formula, system, theory, remark, result
amorphous ternary oxide containing indium and gallium in a mole ratio of 1 to 2, "O atom (bonded to 3 Ga; 3.61 Å from the defect) at interstitial H (charge -1; as a hydroxyl; nearest metals Ga at 2.3 Å, Ga at 2.5 Å, Ga at 2.5 Å, Ga at 2.6 Å and In at 3.0 Å)", r2SCAN, "such values missed their lab check; a learned potential made the glass; metals trap two of the electrons, and in HSE06 such forms are almost never as stable as charge +1; includes a lasting rearrangement of the glass", C_Q (e²qQ/h) of ¹⁷O 4.61 MHz; quadrupolar asymmetry parameter ηQ 0.81
4H-silicon carbide, "vacancy-N pair (V_C–N_C), on the hexagonal site of C and the quasi-cubic site of C, net spin 0 μB at charge +3 and 1 μB at charge +2, in a metastable form at charge +2", HSE06, the pair isn't bound at some charges, (2+/3+) defect level above the top of the valence band 1.17 eV; (2+/3+) defect level below the bottom of the conduction band 1.97 eV
amorphous In-Ga-Zn oxide (In:Ga:Zn = 1:3:2), "O atom (of a hydroxyl; neighbours Ga at 1.86 Å (which has 4 O), Zn at 2.07 Å (5 O); H at 0.969 Å; 0.97 Å from the defect) at interstitial H (charge -1; as a hydroxyl; nearest metals Ga at 2.3 Å, Zn at 2.5 Å, Zn at 3.0 Å, In at 3.2 Å and Zn at 3.4 Å)", r2SCAN, "such values missed their lab check; a learned potential made the glass; metals trap two of the electrons, and in HSE06 such forms are almost never as stable as charge +1", C_Q (e²qQ/h) of ¹⁷O 7.73 MHz; quadrupolar asymmetry parameter ηQ 0.78
silicon nitride wet-etch step in which H2O cleaves the Si-N bond of the model cluster Si(OH)3-NHSiH3 in aqueous solution, "1 further explicit water, in pure water, associative path", ωB97M-V/SMD//B3LYP-D4, this method missed its lab check; the change with temperature is unreliable; ωB97M-V's Si-N barriers are far below those from measured etch rates, activation free energy at 80 °C (largest rise from the reactants or any earlier minimum) 108.3 kJ/mol; per-bond log10 TST rate (rate in s⁻¹) in water alone at T = 80 °C -3.2; activation free energy at 160 °C (largest rise from the reactants or any earlier minimum) 122.3 kJ/mol; per-bond log10 TST rate (rate in s⁻¹) in water alone at T = 160 °C -1.8
a-In-Ga-Zn-O (In:Ga:Zn = 1:1:4) containing an F_i defect, "Fermi level at the conduction band minimum, against ½F2", r2SCAN, a learned potential made the glass; not checked against measurements, σ of the defect formation energy E^f over all sampled sites for q = -1 0.22 eV
otherwise H-covered Si(001)-2×1, "band of the Si-Si stretch of SiH2 bonded to two Si (mixed with the Si-Si stretch of SiH3 bonded to Si; one mode per cell) at the reacting site after the step Si2H6(g) → Si2H5* + H* (at the two atoms of one dimer (bare Si and bare Si)), 2.4 nm² cell", r2SCAN+rVV10, the product may have lower forms, harmonic frequency 472 1/cm
Ge(110) covered by 1 ML H (one per top Ge atom), "etch step Br2(g) → Br (held as an anion, near the surface but with no covalent bond to it) + Br (on the site's own Ge and its neighbour Ge), with the surface's Ge-Ge parted (the first reaction of Br2 near the Ge-Ge back bond of (*Ge)(*GeH)2GeBr), 1.36 nm² cell", HSE06-D3(BJ)//r2SCAN+rVV10 with a ωB97M-V cluster correction, r2SCAN+rVV10 missed its lab check on barriers; a lower path may exist; another bond may react more easily, "barrier height measured from the adsorbed state 1.33 eV; saddle-point energy relative to the separated reactants 1.04 eV; transition-state energy relative to the final state, ETS − EFS 0.44 eV; overall barrier (largest rise from any state to a later one) 1.33 eV"
amorphous Ga-Zn oxide (Ga:Zn = 5:1), "O atom (bonded to 3 Ga; 3.64 Å from the defect) at an O vacancy (charge +2; the missing O was bonded to 3 Ga; nearest metals Ga at 1.8 Å, Ga at 2.4 Å, Ga at 2.6 Å, Ga at 2.9 Å and Ga at 3.3 Å)", r2SCAN, such values missed their lab check; a learned potential made the glass; includes a lasting rearrangement of the glass, C_Q (e²qQ/h) of ¹⁷O 6.02 MHz; quadrupolar asymmetry parameter ηQ 0.31